1. In$_{4}$LaSr$_{2}$Ba [R-3m, No. 166]: DFT (r2SCAN) bulk modulus 33 GPa
2. Sc2CuIn3 [Pmm2]: DFT (r2SCAN) bulk modulus 78 GPa